Computed values

Calculations on a (001)-oriented SrRuO3/P4mm-PbTiO3/SrRuO3 heterostructure with RuO2-terminated electrodes under short-circuit boundary conditions (17 cation layers, PbO-terminated, -3% biaxial strain, cubic perovskite SrRuO3 strained to match the film, abrupt interfaces, single domain) with r2SCAN+rVV10 (remark: not checked against measurements) yield a lower principal strain of the electrode to fit the film (positive if tensile) of -4.0 % and a higher principal strain of the electrode to fit the film (positive if tensile) of -4.0 %. Calculations on Au at the Cu/TiN coincidence phase boundary with (111) planes facing each other and N-terminated TiN (substituting at the Cu site of greatest compression, areal density one solute per 0.66 nm², 4:3 cell matching, rotation angle 30°, TiN in-plane strains of -2.4% and -2.4%) with r²SCAN (remark: not checked against measurements; an idealized interface, with no sites tried inside the TiN) yield a segregation energy from a substitutional site in bulk Cu (negative if bound) of 0.60 eV. With r²SCAN, we obtain for Ti3O (P-31c, trigonal) a lattice constant a of 5.133 Å and a lattice constant c of 9.467 Å. As measured, Ti3O (P-31c) has a = 5.141, c = 9.533 Å (298 K). With HSE06-D3(BJ)//r2SCAN+rVV10, we obtain for the etch step (*N)2(*NH)SiF + PF5(g) → (*N)2SiF2···*NH(PF4) (PF5 adding across the Si-N back bond (to *NH)) on (0001) face of beta-Si3N4 carrying 6.0 NH2 and 6.0 NH groups per square nanometer (computational cell spanning 1.50 nm² in the surface plane) (remark: r2SCAN+rVV10 missed its lab check on barriers; a higher saddle may lie on the way; other bonds change too; the saddle covers only a later part of the step) an activation barrier (from the adsorbed state) of 4.47 eV, a transition-state energy (relative to the separated reactants) of 4.05 eV and an overall barrier (largest rise from any state to a later one) of 4.47 eV. With r2SCAN+rVV10//rev-vdW-DF2, we obtain for the reaction Al(Me-amd)Cl2* → AlCl2* + Me-amd* on Al/Ni-terminated NiAl(110) (Me-amd: N,N'-dimethylacetamidinate) (remark: this method puts whole depositions too far uphill) a reaction energy (each species adsorbed separately) of 0.35 eV. With ωB97X-D3(BJ), we obtain for gaseous SbMe2(NCO) (name: (isocyanato)dimethylantimony) a Sb-C distance (center to ligand) of 2.132 Å, a Sb-N distance of 2.043 Å, a C-Sb-C angle of 94 degrees and a C-Sb-N angle of 94 degrees. With transition-state theory on r2SCAN+rVV10, we obtain for the reaction O-[C3H9Si]* + Mo(NtBu)2(NMe2)2 → O-Mo(NtBu)2(NMe2)* + [C3H9Si]NMe2 (Mo(NtBu)2(NMe2)2 = bis(tert-butylimido)bis(dimethylamido)molybdenum) at a full inhibitor layer of (dimethylamino)trimethylsilane (bound by SiMe3(NMe2) + H* → SiC3H9* + C2H7N; 2.8 per nm²) on a-SiO2 with a surface OH coverage of 4.1 per nm² (supercell area 1.45 nm², p_gas = 10 Pa) (remark: not checked against measurements; from a constrained structure, not a true saddle; one patch of a glass that a learned potential made; the slab has a lower form; with estimated vibrations) a log10 of the prefactor of the reaction from the adsorbed state in s⁻¹ (250 °C) of 7.8 and a log10 of the rate constant of the reaction from the adsorbed state in s⁻¹ (250 °C) of -15.9. Calculations on a C atom (in C5HF6O2; bonded to 3 F and C; C-F 1.34 to 1.35 Å, C-C 1.55 Å) of reacted hexafluoroacetylacetone (enol) (split into C5HF6O2 (on Hf) and H (on O)) on pristine (-111) facet of m-HfO2 (surface coverage 0.76 nm⁻²) with PBEsol ΔSCF on r2SCAN+rVV10 geometries (remark: not checked against measurements; other products may be lower) yield a core-level C 1s binding-energy shift (relative to C bonded to 3 F and C in gaseous Hhfac, 1.32, 1.34, 1.35 and 1.54 Å from its heavy neighbours) of -1.04 eV. Calculations on one Ar atom in fluorosilicate glass (SiOF) with 7% F (modelled as Si36F8O68) (at one cell's lowest site, centred 3.35 Å from the nearest atom of the undisturbed glass, closest contact Ar to O 3.36 Å) with r2SCAN+rVV10 (remark: not checked against measurements; the glass is a bond-switching model) yield a solution energy (from the free gas, negative if bound) of -0.26 eV and a zero-point correction to the solution energy of 0.01 eV. Calculations on an In atom (with a share of the trapped electrons; neighbours O at 2.15, 2.18, 2.25 and 2.29 Å; nearest metal In at 2.82 Å; 4.57 Å from the defect) at interstitial H (charge -1; as a hydroxyl; nearest metals In at 2.5 Å, In at 2.5 Å, In at 2.6 Å, Zn at 2.9 Å and Ga at 3.1 Å) in amorphous-phase InGaZnO4 with HSE06 on r2SCAN geometries (remark: such values missed their lab check, which had only other elements; a learned potential made the glass; metals trap two of the electrons, and in HSE06 such forms are almost never as stable as charge +1; includes a lasting rearrangement of the glass) yield a quadrupole coupling C_Q of ¹¹⁵In of -185 MHz and a field-gradient asymmetry η of 0.38. Calculations on Nb replacing a host Li atom at the 180° domain wall lying in the (11-20) plane of ferroelectric LiTaO3 (R3c) (for the Y wall, with a charge-+4 defect at (0.25, 0.25, 0.25) in rhombohedral coordinates of the non-polar parent and a wall defect density of 1 per 81 Å²) with HSE06 on r2SCAN+rVV10 geometries (remark: not checked against measurements; the periodic cell distorts the wall's potential step; uncorrected for its images' field, which can attract the wall) yield a barrier for the wall to step through the defect (easier direction) of 1.173 eV, a barrier for the wall to step through the defect (harder direction) of 1.187 eV, a highest overall climb for the wall to pass the defect (easier direction) of 1.187 eV and a highest overall climb for the wall to pass the defect (harder direction) of 1.215 eV. Calculations on an In atom (bonded to 6 O at 2.12 to 2.33 Å) in amorphous 2:2:1 indium-gallium-zinc oxide (defect-free quenched configuration #8) with HSE06 on r2SCAN geometries (remark: such values missed their lab check, which had only other elements; a learned potential made the glass; the sign means little, as η is near 1) yield a quadrupole coupling C_Q of ¹¹⁵In of 168 MHz.